Calculated properties

At the rev-vdW-DF2 level, trigonal GeBi₂Sb₂Te₇ (space group #164) (under uniaxial strain of -3% in the [112̄0] direction) shows a mean strain normal to the load axis of 0.992 %.